DFT results

formula	space group	system	observed	functional	work function [eV]
Fe3Mo2Si(0001) surface	P63/mmc	-	-	r2SCAN	4.35
Ga4ZnNi(211) surface	I4/mcm	spin polarisation off	-	RPBE	4.04
Hf2Ge(332) surface	I4/mcm	-	-	PBEsol	4.14
ZrPd2Si2	I4/mmm	(116) surface	-	r2SCAN	4.21
Y2NiIn2Sn4	Cmmm	(151) surface, no spin	-	r2SCAN	4.01
MgZn2-type Tc2Zr(10-12) surface	-	-	-	PBEsol	4.04
Al17La2(01-12) surface	R-3m	-	-	r2SCAN	3.89
InTiNi2(311) surface	Fm-3m	spin polarisation off	-	PBEsol	4.14
CuAl2-type NiZr2(111) surface	-	spin polarisation off	-	r²SCAN+rVV10	3.74
Be2Zr(10-11) surface	P6/mmm	-	-	r2SCAN	3.68
PdNi4Hf(100) surface	F-43m	spin polarisation off	-	PBEsol	4.92
CuSbSe(011) surface	Pnma	-	-	r²SCAN+rVV10	4.86
Au3HfTe4	C2/m	(100) surface	-	r2SCAN	5.12
Y3Al	Pm-3m	(111) surface	-	r2SCAN	3.49
ScY2S3(10-12) surface	P-3m1	-	-	PBEsol	2.64
Mn11Si8	Pnma	(001) surface	-	r2SCAN	4.25
NiZrAs(210) surface	Pnma	spin polarisation off	-	r2SCAN	3.91
ordered Zr0.25Ti0.75(11-22) surface	P63/mmc	-	-	r2SCAN	3.31
CsCl-type AgMg(110) surface	-	-	-	r2SCAN	4.09
TaMoN	P4/nmm	(001) surface	-	r2SCAN	2.68
Ca3YPt4	I4/mmm	(314) surface	-	r2SCAN	2.90
Nb2B(101) surface	I4/mcm	-	-	r2SCAN	3.38
Tb3Au3Ga8	Immm	(123) surface	-	r2SCAN	4.23
ZrGd2N3(10-12) surface	P-3m1	-	-	r2SCAN	1.80
Ga4Cu4Sc3(121) surface	Immm	-	-	r2SCAN	4.21
InRh2Sc6(111) surface	Immm	-	-	r2SCAN	3.69
C14 Co3Mo2Si(10-12) surface	-	-	-	r2SCAN	4.33
cubic NbN(100) surface	-	-	NbN (Fm-3m): work function = 4.72 eV (MOCVD film, few at.% C and O)	r²SCAN+rVV10	3.09
Ir5Sc3Si2(110) surface	P4/mbm	-	-	r2SCAN	3.48
Ti8ZrAl7N16(031) surface	P-1	-	-	r2SCAN	2.61
Cu3Zr4(107) surface	I4/mmm	-	-	r2SCAN	3.93
Zr6ZnIn5	Cmmm	(100) surface	-	r2SCAN	3.90